First-principles data

wurtzite gallium mononitride, native N interstitial complexed with a native N interstitial (N_i–N_i), charge +1, spin 1/2, about C1 symmetry, nucleus: Ga with 4 N at 1.91 to 1.95 Å, 2.73 Å from the atom with the most spin; r2SCAN on HSE06 geometries (remark: the isotropic part lacks core polarization; in a test radical the isotropic part was over 25% off the all-electron value); isotropic ⁶⁹Ga hyperfine coupling a 92.7 MHz; axial ⁶⁹Ga hyperfine coupling b (A∥ = a + 2b) 7.07 MHz